Simulation summary

Crystal & Symmetry & System & Functional & Remark & Result \\
\hline
α-quartz SiO$_2$(0001), fully dehydroxylated, Si–O–Si bridged & - & etch step (*O)SiF3 + H2O(g) → *OH + SiF3(OH)(g) (H2O breaking the last Si-O back bond; once the site has reacted with 3 HF), simulation cell of 1.44 nm² & transition-state theory on HSE06-D3(BJ)//r2SCAN+rVV10 with a ωB97M-V cluster correction & r2SCAN+rVV10 missed its lab check on barriers & base-10 logarithm of the reaction rate in s⁻¹ per unoccupied site, starting from the gaseous reactant at 1 Torr and 25 °C -11.5; base-10 logarithm of the reaction rate in s⁻¹ per unoccupied site, starting from the gaseous reactant at 1 Torr and 250 °C -5.7; base-10 logarithm of the reaction rate in s⁻¹ per unoccupied site, starting from the gaseous reactant at 1 Torr and 600 °C -2.5; log10 of the forward rate constant (s⁻¹) at 25 °C, starting from the adsorbed reactant -9.6; log10 of the forward rate constant (s⁻¹) at 250 °C, starting from the adsorbed reactant -0.3; log10 of the forward rate constant (s⁻¹) at 600 °C, starting from the adsorbed reactant 4.6 \\
Ru substituting for Si at the coincidence interface of C54 TiSi2(001) with Ti-terminated TiN(111) & - & substituting for Si 1.0 Å from the interface plane, one solute atom per 1.38 nm², matched at 7:19 surface cells, rotated by 4.2°, TiN strained by -3.1% and -3.6%, with a the shortest axis and c the longest & r²SCAN & not checked against measurements; an idealized interface, with no sites tried inside the TiN; may depend strongly on the coverage; the host has moments that may be an artifact; the interface was relaxed in a higher electronic state & segregation energy from substitutional solution in the TiSi$_2$ bulk (negative when the solute is bound) -1.26 eV \\
cubic rocksalt (B1) AlN with beryllium and tin substituting 4.17% and 4.17% of the cations, respectively & - & zero external stress, random alloy modelled by one Al$_{44}$Be$_2$Sn$_2$N$_{48}$ SQS & r2SCAN+rVV10 & - & Q$_{Bader}$(Al), mean 2.54 e; Q$_{Bader}$(Sn), mean 2.31 e; Q$_{Bader}$(Be), mean 1.74 e; Q$_{Bader}$(N), mean -2.50 e \\
reaction AlH(Me-amd)* → Al(Me-amd)* + H* on Al-terminated Ni2Al3(10-11) & - & Me-amd: N,N'-dimethylacetamidinate & harmonic transition-state theory on r2SCAN+rVV10//rev-vdW-DF2 & the same calculation in rev-vdW-DF2 missed its lab check on barriers & log10(k$_f$/s⁻¹) at 200 °C 2.0; log10(k$_f$/s⁻¹) at 300 °C 3.9; log10(k$_f$/s⁻¹) at 400 °C 5.3; log10 of the reverse reaction rate per site in s⁻¹ at unit coverages and 300 °C 5.1 \\
elementary step N$_2$O* → N$_2$* + O* on the Ru(0001) surface precovered by 1.9 chd nm⁻² & - & 1.59 nm² cell, chd: 1,3-cyclohexadiene & RPBE//rev-vdW-DF2 & the clean surface's value is doubtful; the clean surface's cell may differ in width & ΔΔE_TS (covered − clean, each vs. gas phase) -0.06 eV \\
gas-phase abstraction pathway from SiH(CH$_3$)$_3$ + CF$_3$ to SiH(CH$_2$)(CH$_3$)$_2$ + CHF$_3$ & - & - & transition-state theory with Eckart tunneling on CCSD(T)//ωB97X-D3(BJ) & this method's rates of abstraction were about tenfold off measurements & log10 rate constant (cm3 molecule-1 s-1, 100 °C, high-P limit) -18.2; log10 rate constant (cm3 molecule-1 s-1, 200 °C, high-P limit) -17.5; log10 rate constant (cm3 molecule-1 s-1, 300 °C, high-P limit) -16.9; log10 rate constant (cm3 molecule-1 s-1, 400 °C, high-P limit) -16.4 \\
tantalum & P4$_2$/mnm & vacancy-trapped sulfur, lowest-energy Ta site, thermal-equilibrium vacancies, p(S$_2$) = 1 bar, no compound formed & r²SCAN & not checked against measurements; beyond the dilute limit, so only a formal value & common logarithm of the equilibrium S-to-host atom ratio in solid solution at 100 °C 10.4; common logarithm of the equilibrium S-to-host atom ratio in solid solution at 400 °C 3.4; common logarithm of the equilibrium S-to-host atom ratio in solid solution at 800 °C 0.2 \\
a-InGaZnO (In:Ga:Zn = 2:3:1) & - & O atom (bonded to 2 In and 1 Ga; 2.52 Å from the defect) at an O vacancy holding one H (charge +1; as H on metal; the missing O was bonded to 2 In and 2 Ga; nearest metals Ga at 1.9 Å, Ga at 2.2 Å, In at 2.4 Å, In at 2.4 Å and Zn at 3.5 Å) & HSE06 on r2SCAN geometries & such values missed their lab check; a learned potential made the glass & nuclear quadrupole coupling constant C_Q of ¹⁷O 5.53 MHz \\